DFT results

According to harmonic transition-state theory on RPBE//rev-vdW-DF2, the reaction cyclo[CCHCH(O)CHCHCH]* → cyclo[CCCH(O)CHCHCH]* + H* on Ir(211) has a lg(k_fwd/s⁻¹) at 200 °C of 6.4, a lg(k_fwd/s⁻¹) at 300 °C of 7.6, a lg(k_fwd/s⁻¹) at 400 °C of 8.5 and a log10 of the backward rate constant in site⁻¹ s⁻¹ at 300 °C and unit coverages of 5.4.
At the r²SCAN level, W diffusion via vacancies in dititanium nitride (Ti₂N) (space group P4₂/mnm) (on the Ti sublattice, in a pair with one Ti vacancy) shows a local magnetic moment on W in the most stable configuration of 0.0 Bohr magnetons, a relaxation volume in the lowest-energy state of -4.1 Å3 and a nearest tungsten-nitrogen separation in the lowest-energy state of 2.09 Å.
At the transition-state theory on optB88-vdW//r²SCAN+rVV10 level, the reaction Mo(CO)5* + H2 → Mo(CO)4(H2)* + CO on amorphous Si3N4 with 4.3 NH2 and 4.3 NH per nm², carrying the product of Mo(CO)6 → Mo(CO)5* + CO (1.16 nm² cell, gas at 10 Pa) (remark: not checked against measurements; its edge-sharing tetrahedra may be unusually reactive; one patch of a glass that a learned potential made; the ligand could probably leave far faster unaided; the slab has a lower form) shows a base-10 logarithm of the unimolecular rate constant from the adsorbed state in s⁻¹ at 250 °C of 0.1.
According to HISS, an O vacancy with 2 N in place of 2 O beside it near the interface of amorphous HfO2 on amorphous In2O3 (2.4 Å into the amorphous In2O3 from interface 1) (remark: one site in one model; a nearby site is lower; a lower state of another sort isn't counted; the same calculation in HSE06 missed its lab check) has an E(+4/+3) − EV, with EV of amorphous In₂O₃ of 1.34 eV.
According to ωB97M-V//ωB97X-D3(BJ), the gas-phase dissociative electron attachment e⁻ + InMeF2 → InF2 + CH3⁻ (remark: not checked against measurements) has a thermochemical onset at 0 K of 2.70 eV.
According to rev-vdW-DF2, the reaction Al(C2H5)3* + CuI* → Al(C2H5)3I* + Cu* on Al-terminated θ-CuAl2(001) (remark: the surface itself rearranges; further bonds break past the saddle) has a copper-iodine distance in the activated complex (bond being broken) of 3.01 Å, an Al–I distance in the transition state, forming bond of 3.38 Å, a ν_imag of the transition state (magnitude, slab frozen) of 76 cm^-1, a net QTAIM charge on the adsorbate in the transition state of -2.15 e and a ZPVE correction to the forward barrier height of 0.05 eV.
At the r²SCAN level, an O atom (bonded to 2 In, 1 Ga and 1 Zn; 3.04 Å from the defect) at interstitial H (charge -1; as a hydroxyl; nearest metals Zn at 2.4 Å, Ga at 2.4 Å, Ga at 2.5 Å, In at 2.7 Å and Zn at 2.7 Å) in amorphous InGaZnO4 (cooled at 270 K/ps) (remark: not checked against measurements; a learned potential made the glass; the structure isn't a minimum in HSE06; it may ionize in a larger cell; metals trap two of the electrons, and in HSE06 such forms are almost never as stable as charge +1; without the cell's charged background, about 0.2 eV higher per unit of positive charge; with the core hole its sign may differ) shows an initial-state contribution to the O 1s binding energy shift from the average over O atoms in the defect-free film of -0.27 eV and a defect-induced initial-state shift in the O 1s binding energy of the same atom of -0.03 eV.
At the B3LYP-D4/C-PCM level, the TS2 structure on the Si–O cleavage pathway of Si(OSiH₃)(OH)F-OSiH₃ (a molecular model of SiO₂) reacting with H₃PO₄ in water (3 further explicit waters, etchant at 1 mol/L, associative path; at this point: H transfer) shows a distance between the central Si and the leaving O of 1.811 Å and an imaginary frequency (absolute value) of 466 cm^-1.